Computed values

Task: estimate the HSE06 result for Ca on Al's site next to Y on Al's site in α-Al2O3 in R-3c (charge 0, spin 1/2, about C1 symmetry, nucleus: Al with 6 O at 1.84 to 1.98 Å, 1.98 Å from the atom with the most spin).
Answer: aluminum-27 nuclear quadrupole coupling eQV_zz/h 6.44 MHz, η$_Q$ 0.85, net unpaired spin inside the atomic Voronoi polyhedron 0.000 electrons, PAW-sphere s spin population of the atom -0.001 electrons, l = 1 component of the spin population in the atom's PAW sphere -0.001 electrons and d-orbital spin population in the atom's PAW sphere 0.001 electrons

Q: What does DD-PBE0 on HSE06 geometries give for Hf substituting for Al next to Zr substituting for Al in aluminium nitride (charge 0, spin 1, about Cs symmetry, nucleus: Al with 4 N at 1.85 to 1.89 Å, 3.23 Å from the atom with the most spin, mean of 2 alike) (remark: the ground state is unsure)?
A: The aluminum-27 nuclear quadrupole coupling eQV_zz/h is 2.50 MHz and the net unpaired spin inside the atomic Voronoi polyhedron is 0.009 electrons.